Computed values

When MgHg2S3 (Cm, no. 8) (Cm ordered phase) is calculated with SCAN+rVV10, the theoretical band gap is 0.70 eV.